DFT results

formula, symmetry, system, functional, remark, result
Ni₂Si (dinickel silicide), No. 62, Pt interstitial, optB86b-vdW on r2SCAN geometries, not checked against measurements; it pushes an atom of Ni off its site, E_sol(Pt) vs. bulk Pt 2.88 eV
zinc-blende gallium antimonide, -, "Ga vacancy, net magnetization 1 μB (q = -2), 0 μB (q = -3)", HISS + one-dimensional multiphonon theory with HSE06 coupling, "from an extrapolated curve; other routes probably dominate; such values missed their lab check badly, and real capture can be far faster", "direct multiphonon hole capture cross-section at 300 K, charge state -3 2.2e-22 cm²"